Computed values

DFT (r2SCAN) predicts that BaLaO₂ [P6₃/mmc] has a maximum local moment m_max of 0.15 μB, a net magnetization of 0.00 T, a spin polarization ratio at the Fermi energy (absolute value) of 0.00 % and a ferromagnetic stabilization energy relative to the lowest competing magnetic order of -6 meV per magnetic atom.

hybrid DFT (HSE06) gives La₂CuTiO₆ [Pmc2₁] a heat of formation of -2.90 eV per atom.

r²SCAN+U predicts that DyNiPtO4 [P21/c] has a mean atomic volume of 11.4 Å³ per atom.

r²SCAN+rVV10 gives Cu2Hg2O5 [P4/mmm] a heat of formation of -0.27 eV per atom.

DFT (r2SCAN) predicts that Co11Pt4Ge [I4/mmm] has a heat of formation of -0.09 eV per atom.

DFT (r2SCAN) predicts that ZnHfN [Ibam] has a net spin moment of 0.00 Bohr magnetons per atom.

DFT (r2SCAN) gives K₂Nb₄O₁₁ [C2/c] a net spin moment of 0.00 Bohr magnetons per atom.

r²SCAN+rVV10 predicts that AuAlP₂ [P4₂/ncm] (NSP calculation) has a heat of formation of -0.29 eV per atom.

DFT-PBEsol predicts that Ti5NiSb2 [I4/mcm] has an incompressibility of 133 GPa.

r²SCAN+rVV10 gives AlMoO₃(PO₄) [P2₁/c] a mean atomic volume of 13.7 Å³ per atom.

DFT (r2SCAN) gives the ZrNiSi (101) surface [Pnma] (NSP calculation) a γ_surf of 2.08 J m-2.

DFT (r2SCAN) predicts that MnCo₂CuInSi [Pmmn] has a heat of formation of -0.28 eV per atom.

rev-vdW-DF2 predicts that HgTe [Pnma] has a net spin moment of 0.00 Bohr magnetons per atom.

DFT (r2SCAN) gives RhPt₃Zn₄ [P4/mmm] a modulus of rigidity (G) of 58 GPa and a Young's modulus E of 159 GPa.

r²SCAN+rVV10 gives Cu3WSe5 [P312] a mean atomic volume of 20.6 Å³ per atom.

PBEsol+DMFT at 600 K with a fixed double counting gives Lu₃Fe₆Ge₂SiC₃ [Cmcm] (double counting: fixed, bands: pbesol, kelvin: 600) a DMFT magnetic-ion character of the band-edge states (lesser of the two edge values, 0 if there is no gap or a broad band defines it) of 0.00 %.

r²SCAN+rVV10 predicts that NiBSb2 [P2/m] has a maximum local moment m_max of 1.06 μB, a net magnetization of 0.00 T, a spin polarization ratio at the Fermi energy (absolute value) of 0.00 % and a ferromagnetic stabilization energy relative to the lowest competing magnetic order of -17 meV per magnetic atom.

r²SCAN+U+rVV10 gives Bi2CuCoO6 [P21/m] a density of 8.20 g/cm3 and an E_compound − E_competing phases of 52 meV/atom.

DFT (r2SCAN) gives Ge₂TcO₆ [P1] a modulus of rigidity (G) of 122 GPa and a Young's modulus E of 312 GPa.

DFT (r2SCAN) predicts that Mn2ZnSb2 [Amm2] has a heat of formation of 0.04 eV per atom.

r²SCAN+rVV10 gives Rb₂HfTeO₆ [Fm3̄m] an incompressibility of 174 GPa.

DFT (r2SCAN) predicts that Co₂₃Ni₃ [P4̄3m] has a maximum local moment m_max of 2.03 μB, a net magnetization of 1.84 T, a spin polarization ratio at the Fermi energy (absolute value) of 63 % and a ferromagnetic stabilization energy relative to the lowest competing magnetic order of 60 meV per magnetic atom.

r²SCAN+rVV10 gives BiOS [P1̄] a density of 7.30 g/cm3, an E_compound − E_competing phases of 28 meV/atom and a cohesive energy of the solid of 3.80 eV per atom.

r²SCAN+U gives the Zn₂FeScO₅ (101̄0) surface [P6₃/mmc] a γ_surf of 1.15 J m-2.

r²SCAN+U predicts that MoAsO₄ [Pna2₁] has a maximum local moment m_max of 0.51 μB, a net magnetization of 0.00 T and a ferromagnetic stabilization energy relative to the lowest competing magnetic order of -1 meV per magnetic atom.

DFT (r2SCAN) predicts that CaTiN₂ [Pmmn] has a net spin moment of 0.00 Bohr magnetons per atom.

r²SCAN+rVV10 predicts that NbCrP₃ [Pmc2₁] (remark: the magnetic order is undecided) has a net spin moment of 0.00 Bohr magnetons per atom.

DFT (r2SCAN) gives the Mn₂Fe₃Al₃ (114) surface [Immm] a work function of 4.63 eV.

DFT (r2SCAN) predicts that BeSnAsP [Cc] has a net spin moment of 0.00 Bohr magnetons per atom.

DFT (r2SCAN) gives Bi2FeO5 [P1] a maximum local moment m_max of 3.56 μB, a net magnetization of 0.00 T and a ferromagnetic stabilization energy relative to the lowest competing magnetic order of -221 meV per magnetic atom.

DFT (r2SCAN) gives InTa₂N₂ [P2₁/c] a mean atomic volume of 13.7 Å³ per atom.

DFT (r2SCAN) gives O3-type NaCrS2 [R-3m] a heat of formation of -1.27 eV per atom.